Computed values

The reaction O-H* + SiH2(NEt2)2 → O-SiH2(NEt2)* + HNEt2 (SiH2(NEt2)2 = bis(diethylamino)silane) at a full inhibitor layer of (dimethylamino)trimethylsilane (bound by SiMe3(NMe2) + H* → SiC3H9* + C2H7N; 2.8 per nm²), less one molecule per cell, on a-SiO2 with a surface OH coverage of 4.1 per nm² (lateral cell area 1.45 nm², under 10 Pa of gas) was studied in transition-state theory on ωB97M-V//r2SCAN+rVV10 (remark: not checked against measurements; one patch of a glass that a learned potential made; the slab has a lower form; with estimated vibrations), where its Arrhenius activation energy of the surface reaction starting from the adsorbed state at 250 °C equals 0.59 eV, its log10 of the first-order rate constant for reaction of the adsorbed species, in s⁻¹, at 250 °C equals 5.5, its base-10 logarithm of the reverse rate coefficient in s⁻¹ at 250 °C equals 1.7 and its base-10 logarithm of the reactive sticking coefficient, 250 °C equals -6.6.
The reaction HfCp(NMe2)3 → C11H22HfN3* + H* (by C-H scission; HfCp(NMe2)3 = (cyclopentadienyl)tris(dimethylamido)hafnium) at a full inhibitor layer of thiophene (bound by thiophene → C4H4S*; 2.7 per nm²) on clean tungsten (110) surface (lateral cell area 1.48 nm², under 10 Pa of gas) was studied in transition-state theory on optB88-vdW//r2SCAN+rVV10 (remark: not checked against measurements; with estimated vibrations), where its Arrhenius activation energy of the surface reaction starting from the adsorbed state at 250 °C equals 0.99 eV, its log10 of the first-order rate constant for reaction of the adsorbed species, in s⁻¹, at 250 °C equals -1.3 and its base-10 logarithm of the reactive sticking coefficient, 250 °C equals -10.6.
Within transition-state theory on rev-vdW-DF2//r2SCAN+rVV10, the reaction HfCp(NMe2)3 → C11H22HfN3* + H* (by C-H scission; HfCp(NMe2)3 = (cyclopentadienyl)tris(dimethylamido)hafnium) at a full inhibitor layer of CF3COOH (bound by CF3COOH → C2O2F3* + ½ H2; 6.1 per nm²) on bare Cu(111) (1.48 nm² cell, gas at 10 Pa) (remark: not checked against measurements; a higher saddle may lie on the way; a surface atom is drawn up, over an unknown barrier; an unconfirmed saddle; the adsorbed precursor is ionized, so this holds only at about one per cell; the inhibitors move aside, over an unknown barrier; with estimated vibrations) is found to have an Arrhenius activation energy of the surface reaction starting from the adsorbed state at 250 °C of 2.55 eV and a log10 of the first-order rate constant for reaction of the adsorbed species, in s⁻¹, at 250 °C of -11.8.
Within transition-state theory on ωB97M-V//r2SCAN+rVV10, the reaction Mo(NMe2)3* + H2 → MoH(NMe2)2* + HNMe2 on amorphous Si3N4 with 4.3 NH2 and 4.3 NH per nm², carrying the product of N-H* + Mo(NMe2)4 → N-Mo(NMe2)3* + HNMe2 (lateral cell area 1.16 nm², under 10 Pa of gas) (remark: not checked against measurements; its edge-sharing tetrahedra may be unusually reactive; one patch of a glass that a learned potential made; the reference surface relaxed to a lower form; the slab has a lower form) is found to have an Arrhenius activation energy of the surface reaction starting from the adsorbed state at 250 °C of 0.85 eV, a log10 of the first-order rate constant for reaction of the adsorbed species, in s⁻¹, at 250 °C of 5.0 and a base-10 logarithm of the reactive sticking coefficient, 250 °C of -12.4.
The reaction O-H* + BuCHCH2 → O-(BuCHCH2·H)* (BuCHCH2 = 1-hexene) on a-Al2O3 with a surface OH coverage of 7.2 per nm² (lateral cell area 1.11 nm², under 10 Pa of gas) was studied in transition-state theory on ωB97M-V//r2SCAN+rVV10 (remark: r2SCAN+rVV10 missed its lab check on sticking probabilities; one patch of a glass that a learned potential made; the slab has a lower form), where its Arrhenius activation energy of the surface reaction starting from the adsorbed state at 250 °C equals 1.71 eV, its log10 of the first-order rate constant for reaction of the adsorbed species, in s⁻¹, at 250 °C equals -6.0, its base-10 logarithm of the reverse rate coefficient in s⁻¹ at 250 °C equals -5.1 and its log10 of the site-normalised forward rate (s⁻¹) at 250 °C, reverse step neglected equals -11.9.
The reaction Ru(EtCp)2 → C14H17Ru* + H* (by C-H scission; Ru(EtCp)2 = bis(ethylcyclopentadienyl)ruthenium) at a full inhibitor layer of 1,3-dimethylimidazol-2-ylidene (bound by IMe → C5H7N2* + ½ H2; 3.8 per nm²) on clean ruthenium (0001) surface (lateral cell area 1.57 nm², under 10 Pa of gas) was studied in transition-state theory on r2SCAN+rVV10 (remark: not checked against measurements; a higher saddle may lie on the way; with estimated vibrations), where its Arrhenius activation energy of the surface reaction starting from the adsorbed state at 250 °C equals 2.58 eV, its log10 of the prefactor of the reaction from the adsorbed state in s⁻¹ at 250 °C equals 12.8, its log10 of the first-order rate constant for reaction of the adsorbed species, in s⁻¹, at 250 °C equals -12.1, its base-10 logarithm of the reverse rate coefficient in s⁻¹ at 250 °C equals 10.1 and its base-10 logarithm of the reactive sticking coefficient, 250 °C equals -24.2.
The reaction O-H* + Hf(OtBu)4 → O-Hf(OtBu)3* + tBuOH (Hf(OtBu)4 = tetrakis(tert-butoxo)hafnium) at a full inhibitor layer of bis(dimethylamino)dimethylsilane (bound by SiMe2(NMe2)2 + H* → SiC4H12N* + C2H7N; 1.7 per nm²), less one molecule per cell, on a-HfO2 with a surface OH coverage of 6.7 per nm² (lateral cell area 1.19 nm², under 10 Pa of gas) was studied in transition-state theory on r2SCAN+rVV10 (remark: not checked against measurements; crowded by its periodic images; one patch of a glass that a learned potential made; with estimated vibrations), where its Arrhenius activation energy of the surface reaction starting from the adsorbed state at 250 °C equals 0.25 eV, its log10 of the prefactor of the reaction from the adsorbed state in s⁻¹ at 250 °C equals 9.5 and its log10 of the first-order rate constant for reaction of the adsorbed species, in s⁻¹, at 250 °C equals 7.0.
The reaction [C6H18NSi2]* + MoO2Cl2 → Cl* + [C6H18NSi2]MoO2Cl* at a full inhibitor layer of hexamethyldisilazane (bound by SiMe3(NHSiMe3) → Si2C6H18N* + ½ H2; 1.7 per nm²) on clean (100)-oriented TiN surface (lateral cell area 1.78 nm², under 10 Pa of gas) was studied in transition-state theory on r2SCAN+rVV10 (remark: not checked against measurements; a lower path may exist; from a constrained structure, not a true saddle; its electronic state is in doubt; the top may be a constrained point on the way into the layer; with estimated vibrations), where its Arrhenius activation energy of the surface reaction starting from the adsorbed state at 400 °C equals 3.21 eV, its log10 of the prefactor of the reaction from the adsorbed state in s⁻¹ at 400 °C equals 13.6, its log10 of the first-order rate constant for reaction of the adsorbed species, in s⁻¹, at 400 °C equals -10.5 and its base-10 logarithm of the reactive sticking coefficient, 400 °C equals -2.5.
Within transition-state theory on r2SCAN+rVV10, the reaction O-H* + Ru(tmm)(CO)3 → O-Ru(CO)3(tmm·H)* (Ru(tmm)(CO)3 = tricarbonyl(trimethylenemethane)ruthenium) at a full inhibitor layer of trimethoxy(propyl)silane (bound by Si(nPr)(OMe)3 + H* → SiC5H13O2* + CH4O; 2.0 per nm²), less one molecule per cell, on amorphous WO3 slab with a surface OH density of 4.1 per nm², modeling the native oxide on tungsten (lateral cell area 1.46 nm², under 10 Pa of gas) (remark: not checked against measurements; an unconfirmed saddle; one patch of a glass that a learned potential made; with estimated vibrations) is found to have an Arrhenius activation energy of the surface reaction starting from the adsorbed state at 250 °C of 0.86 eV, a log10 of the prefactor of the reaction from the adsorbed state in s⁻¹ at 250 °C of 12.7, a log10 of the first-order rate constant for reaction of the adsorbed species, in s⁻¹, at 250 °C of 4.4, a base-10 logarithm of the reverse rate coefficient in s⁻¹ at 250 °C of 6.8 and a log10 of the site-normalised forward rate (s⁻¹) at 250 °C, reverse step neglected of -2.2.